Computed values

Crystal  Symmetry  Case  Method  ΔE (vs. Pbcn phase) [meV/atom]
rutile GeO2  #136  initial structure: rutile  rigid-ion Morse (force field)  -42.78
cubic TiO2  #225  -  DFT (PBEsol)  237.3
cubic ZrO2  #225  -  rigid-ion Morse (force field)  71.55